Calculated properties

With DFT (PBE), we obtain for TiWV2O8 (space group Pm) a density of 5.971 g/cm^3, an avg. NN distance rNN of 1.921 angstrom, a unit-cell edge length a of 4.686 angstrom, a lattice parameter b of 2.918 angstrom, a c lattice constant of 9.389 angstrom and a lattice parameter β (conventional cell) of 91.01 degrees. Calculations on Zr2InRbO6 (space group I-42m) with revPBE yield a lowest ω_opt(Γ) (< 0 if imaginary) of -133.1 cm⁻¹.